{"compound": "C₉H₁₁N₃S₂", "space_group": "P1̄", "method": "r²SCAN+rVV10", "electron DOS effective mass [m_e]": 1.8, "300 K effective density of conduction-band states NC [per cm³]": 6.1e+19, "gap to the next-higher conduction band [eV]": 0.30, "hole effective mass mp* [m_e]": 9.2, "density-of-states mass md* for holes [m_e]": 8.6, "300 K effective density of valence-band states NV [per cm³]": 6.3e+20}
{"compound": "C₁₄H₁₈O₃", "space_group": "P2₁", "method": "r2SCAN", "r²SCAN energy gap without spin-orbit interaction [eV]": 3.41}
{"compound": "CaLa2Se4", "space_group": "P2/m", "method": "r²SCAN+rVV10", "stiffness coefficient c44 [GPa]": 25.1, "stiffness coefficient c55 [GPa]": 29.5, "stiffness coefficient c66 [GPa]": 27.3, "stiffness coefficient c15 [GPa]": -11.7, "stiffness coefficient c25 [GPa]": 5.0, "stiffness coefficient c35 [GPa]": -3.7}
{"compound": "IrNi₆W", "space_group": "Fmmm", "method": "r2SCAN", "ħω_p [eV]": 3.12, "vF,rms [×10⁵ m/s]": 2.18, "ρ·λ [×10⁻¹⁶ Ω m²]": 12.3, "ħω_p,min [eV]": 2.77, "maximum Drude plasma frequency [eV]": 3.38, "ρλ along the most favorable axis [×10⁻¹⁶ Ω m²]": 10.4}
{"compound": "Co₅Mn", "space_group": "Cmmm", "method": "r2SCAN", "real part of the dielectric function at 633 nm": 1.2, "imaginary dielectric function ε2(633 nm)": 21}
{"compound": "C₁₀H₁₂CuN₂O₈S₂", "space_group": "P2₁/c", "method": "r²SCAN+rVV10 shifted to the HSE06 gap", "lowest photon energy with direct absorption coefficient α_dir ≥ 1 μm⁻¹ [eV]": 5.85, "computed optical absorption onset relative to Eg [eV]": 1.49, "lowest photon energy with direct absorption coefficient α_dir ≥ 10 μm⁻¹ [eV]": 6.24, "optical absorption coefficient for vertical transitions at a wavelength of 589 nm [per μm]": 0.00, "ideal PCE at 0.5 μm absorber thickness (direct transitions only) [%]": 0.0}
{"compound": "OsTl₃Na₃O₈", "space_group": "C2/m", "method": "HSE06", "computed energy band gap [eV]": 0.97}
{"compound": "La2Ir2Cu", "space_group": "C2/c", "method": "r2SCAN", "shortest Ir–Cu distance [angstrom]": 2.59, "shortest La–Ir distance [angstrom]": 2.92}